At the rigid-ion Morse (force field) level, MgO [F-43m, No. 216] shows a shear modulus (VRH average) of 29.96 GPa, an aggregate Young's modulus Y (VRH) of 83.04 GPa, an energy relative to wurtzite of 23.48 meV per atom, a Poisson's ratio (Hill) of 0.386, a vL (polycrystal) of 7.645 km s⁻¹ and a transverse acoustic velocity vT in polycrystalline form of 3.295 km s⁻¹. Experimentally, MgO (Fm-3m) has a Young's modulus of 332 GPa (polycrystal). Experimentally, MgO (periclase, Fm-3m) has a shear modulus of 131 GPa (298 K, VRH aggregate from single-crystal moduli) and a transverse speed of sound of 6.041 km/s (single crystal, 298 K, isotropic average from single-crystal data). Experimentally, MgO (rock salt, Fm-3m) has a Poisson's ratio of 0.185 (300 K, Hill average of single-crystal constants, ultrasonic pulse) and a longitudinal speed of sound of 9.707 km/s (300 K, Hill average from single-crystal constants, ultrasonic pulse).
According to r2SCAN, ZrPtNiSi2 [I-4m2, No. 119] has an electronic density of states near the Fermi level (within about 0.2 eV) of 0.647 states/eV per atom.
At the PBE level, Mg2SSe [R3m, No. 160] shows a static dielectric constant ε0 of 7.
At the PBE level, Mg3Cd2O5 [Immm, No. 71] shows a ρ of 5.565 g cm⁻³, a mean nearest-neighbour (NN) spacing of 2.162 Å, a lattice constant a of 3.123 Å, a unit cell dimension b of 4.492 Å, a unit-cell edge length c of 16.07 Å and a mean bond length between the Cd site and its 6 nearest neighbours of 2.350 Å.
At the PET-OMAD-S (machine-learned potential) level, Sc7GaN8 [Cmmm, No. 65] shows an average volume per atom of 11 A^3/atom.
At the TPSS level, Co2NiIn [I4/mmm, No. 139] shows a magnetic moment per atom of 0.8 μB per atom.
According to LDA, wurtzite CdS [P6_3mc, No. 186] (-2.4% uniaxial strain along [11-20]) (remark: doubtful) has a direction-averaged optical dielectric constant of 6.607 and a long-wavelength refractive index n∞ averaged over polarisation directions of 2.570. As measured, unstrained CdS (greenockite, P63mc) has a refractive index of 2.506 (at 589 nm, anisotropic crystal). As measured, unstrained CdS (wurtzite, P63mc) has an electronic permittivity of 5.32 (298 K).
At the vdW-DF-cx level, Hf3N2O3 [Cmcm, No. 63] shows an electron effective mass m* of 0.87 m_e.
At the r2SCAN+rVV10 level, Hf2S3Se [P3m1, No. 156] shows a C13 of 8.36 GPa, a C33 of 36.47 GPa, a C44 of 10.43 GPa and a Poisson's ratio (Hill) of 0.215.
According to SCAN, a 2D form of MnBiSbSe4 has an ionization potential (IP) of 5.3 eV.
According to PET-OMat-S (machine-learned potential), Ag3Cu2NiSn2 [Pm, No. 6] (+4.5% biaxial strain in the (001) plane, other dimensions held) has an E_strained − E_unstrained of 32.50 meV per atom and a mean in-plane stress σ∥ (positive = tensile) of 6.036 GPa.
At the PBEsol level, Ba10P5ClBr4 [R-3m, No. 166] shows a ΔEf of -1.7 eV per atom.
At the HSE06@PBE level, Sr2ZrSnO6 [P4/mmm, No. 123] shows a theoretical minimum direct band gap of 4.840 eV.
At the GW (G0W0 from PBE) level, AlBN2 [P3m1] (-3% uniaxial strain along [11-20]) shows a theoretical energy gap of 5.3 eV.
At the PBE level, Pb2HfTiO6 [Pmm2, No. 25] (remark: doubtful) shows an electron effective mass m* of 1.17 m_e.
According to PBEsol, Ni7Sn4 [P-6m2, No. 187] (remark: doubtful: it includes the strain energy of another functional's geometry) has a ΔEf of -0.2 eV per atom.
At the MACE-MPA-0 (machine-learned potential) level, Lu2ScInN4 [I-4m2, No. 119] (-1.5% biaxial strain in the (110) plane) shows an average volume per atom of 12 A^3/atom.
According to PBE, GeSi3O8 [C2/m, No. 12] (+1% biaxial strain in the (100) plane, other dimensions held) (remark: doubtful) has an E_strained − E_unstrained of 3.123 meV per atom.
At the PET-MAD-S 1.6 (machine-learned potential) level, InGa4AlN6 [P3m1] (-2% uniaxial strain along [0001]) shows an average volume per atom of 12 A^3/atom.
At the MACE-MPA-0 (machine-learned potential) level, MnGe3S2Se2 [Imm2, No. 44] shows an average volume per atom of 21 A^3/atom.
At the PBE level, CoAuSi4 [R-3m] (-0.8% biaxial strain in the (10-10) plane) shows an electronic density of states near the Fermi level (within about 0.2 eV) of 0.349 states/eV per atom, an E_strained − E_unstrained of 1.187 meV per atom and a mean in-plane stress σ∥ (positive = tensile) of -1.603 GPa.
According to PBEsol, TiSiO4 [F-43m, No. 216] (on the lattice of ZrSiO4) has a shear modulus (VRH average) of 33.11 GPa, an aggregate Young's modulus Y (VRH) of 84.97 GPa, a C11 of 97.94 GPa, a C12 of 49.01 GPa and a C44 of 40.55 GPa.
According to MACE-MPA-0 (machine-learned potential), CdZn4Se5 [R3m, No. 160] (-1.5% biaxial strain in the (0001) plane) has an average volume per atom of 24 A^3/atom.
At the PBE level, MgPbZn2Te4 [P-4m2, No. 115] shows an electron effective mass m* of 0.24 m_e.